Calculated properties

Q: What does r2SCAN+rVV10 on rescaled PBEsol geometries give for the (335) surface of TiN (Fm-3m) (unreconstructed, vicinal to N-ended (111), second lowest-energy edge termination in PBEsol at midway chemical potentials, whose least coordinated atom is Ti with 3 neighbours, with 1.3 fewer N atoms per period than the crystal and its terraces would have) (remark: not checked against measurements; a single point with large forces left, so relaxing it would change the energy; run without spin, though a magnetic state lies lower)?
A: The surface formation energy (chemical potentials midway between the pure elements' limits) is 3.32 J/m^2.

Task: estimate the ωB97X-D3(BJ) result for gaseous MoCpH(CO)3⁺ (doublet, cation of: tricarbonyl(cyclopentadienyl)hydridomolybdenum).
Answer: zero-point energy correction 3.214 eV

Task: estimate the RPBE//r2SCAN+rVV10 result for the reaction SiH4(g) → SiH3* + H* (dissociative adsorption; SiH3 goes to the P atom and H to the In atom) at two bonded surface atoms (bare In and bare P) on clean InP(110) (1.47 nm² cell) (remark: not checked against measurements).
Answer: adsorption energy prior to reaction (negative values indicate binding) 0.10 eV and E(product) − E(separated reactants) -0.08 eV

Q: What does r2SCAN meta-GGA give for a Ga atom (bonded to 4 O; 2.75 Å from the defect) at interstitial H (charge +1; as a hydroxyl; nearest metals Ga at 2.4 Å, Zn at 2.6 Å, In at 2.6 Å, Ga at 2.7 Å and Zn at 2.9 Å) in amorphous In-Ga-Zn-O (In:Ga:Zn = 1:3:2) (remark: not checked against measurements; a learned potential made the glass; without the cell's charged background, about 0.2 eV higher per unit of positive charge; with the core hole its sign may differ)?
A: The initial-state Ga 1s binding energy relative to the average for gallium in the defect-free film is 0.19 eV and the initial-state Ga 1s core-level shift (CLS) from the same atom's binding energy in the pristine structure is 0.03 eV.